First-principles data

crystal & space group & theory & result \\
\hline
Cd2HgSSe2 & P3m1 & DFT (r2SCAN) & density 6.109 g/cm^3; mean distance to the closest neighbouring atom 2.608 Å; unit-cell edge length a 4.287 Å; c 10.51 Å; average of the 4 shortest interatomic distances from the Hg site 2.635 Å \\
Mg4O8SiSn & I-4 & DFT (r2SCAN) & density 3.543 g/cm^3; mean distance to the closest neighbouring atom 1.833 Å; unit-cell edge length a 7.162 Å; c 6.798 Å; average of the 4 shortest interatomic distances from the Mg site 1.973 Å \\